Simulation summary

Q: What does r2SCAN meta-GGA give for Y2CoNi3Si4 in P-4m2 (+1% biaxial strain in the (100) plane)?
A: The density of electronic states g(E) within roughly 0.2 eV on either side of the Fermi level is 0.397 states/eV per atom, the spin polarization P close to the Fermi level is 12.88 % and the maximum local spin moment is 0.850 Bohr magnetons.

Q: What does HSE06 hybrid DFT give for MgBa2S2Br2 in I4/mmm (+3.6% equibiaxial strain in (001))?
A: The calculated minimum vertical band gap is 3.929 eV, the strain energy per atom is 18.02 meV atom⁻¹ and the mean in-plane stress (negative in compression) is 2.606 GPa.

Task: estimate the HISS result for bcc Ar in Im-3m (at 6 GPa).
Answer: calculated electronic band gap 12.0 eV
In experiments on Ar (solid, Fm-3m) at ambient pressure, the band gap is 14.16 eV.

Task: estimate the revTPSS result for Co2B in I4/mcm.
Answer: net magnetization 0.8 Bohr magnetons per atom
When it is measured, the saturation moment per atom is 0.507 μB (Al2Cu type, bulk magnetic measurements).

Task: estimate the DFT-LDA result for CrNb3N4 in R-3m (keeping the Hf3CrN4 lattice).
Answer: spin polarization P close to the Fermi level 5.58 %

Task: estimate the GFN1-xTB (tight binding) result for Sn3Si5 in Pmm2.
Answer: lowest optical phonon frequency at Γ (imaginary shown as negative) 20.17 cm-1

Task: estimate the GGA-PBEsol result for NbMnCdZnO6 in P1 (moments aligned ferromagnetically).
Answer: maximum local spin moment 3.222 Bohr magnetons

Q: What does r2SCAN meta-GGA give for Co2MgCaSi2 in P-3m1?
A: The density of electronic states g(E) within roughly 0.2 eV on either side of the Fermi level is 0.334 states/eV per atom, the spin polarization P close to the Fermi level is 26.97 % and the maximum local spin moment is 0.623 Bohr magnetons.

Q: What does GGA-PBEsol give for NaHoO2 in R-3m?
A: The V/N is 14 Å^3/atom.

Q: What does PBEsol+DMFT give for Mn3MoS4 in P-43m?
A: The calculated electronic band gap is 0.0 eV.

Q: What does r2SCAN meta-GGA give for Ga8PAs4Sb3 in R3m?
A: The V/N is 25 Å^3/atom.

Q: What does GGA-PBEsol give for VNbCs2S4 in P-6m2?
A: The V/N is 21 Å^3/atom.

Q: What does HLE17 give for CdMg3Se4 in Pmm2?
A: The calculated minimum vertical band gap is 2.888 eV.

Task: estimate the r2SCAN meta-GGA result for MgNb2O5 in Cmcm.
Answer: optical transition energy (median) 2.239 eV

Task: estimate the PBEsol+D3(BJ) result for C6H3Cl3 in C2/c (-2.4% equibiaxial strain in (001)).
Answer: conduction-band effective mass 4.96 m_e

Task: estimate the r2SCAN meta-GGA result for AuAg in Pmma.
Answer: density of electronic states g(E) within roughly 0.2 eV on either side of the Fermi level 0.271 states/eV per atom and average band velocity magnitude at EF 11.77 10⁵ m/s

Q: What does rev-vdW-DF2 give for AlIrBa2 in R3m?
A: The density of electronic states g(E) within roughly 0.2 eV on either side of the Fermi level is 0.927 states/eV per atom and the average band velocity magnitude at EF is 2.470 10⁵ m/s.

Task: estimate the CHGNet 0.3.0 (machine-learned potential) result for CrWO6 in P4/nmm (P = 5 GPa).
Answer: V/N 13 Å^3/atom

Q: What does DFT-LDA give for ordered ScSe0.2S0.8 in Immm (remark: doubtful: it includes the strain energy of another functional's geometry)?
A: The E_f is -2.0 eV per atom.

Task: estimate the r2SCAN meta-GGA result for ZnCd2Mg3Te6 in P3m1.
Answer: E_f -0.8 eV per atom

Q: What does SCAN give for LuLiCl4 in I41/a?
A: The E_f is -2.4 eV per atom.

Task: estimate the BEEF-vdW result for CuRbSi2 in P42/mmc.
Answer: V/N 46 Å^3/atom

Task: estimate the HSEsol result for Mg2Ge3ZnS6 in P2/m.
Answer: calculated electronic band gap 0.0 eV

Q: What does r²SCAN+rVV10 give for Nb2ZrS4Te2 in P-3m1?
A: The V/N is 23 Å^3/atom.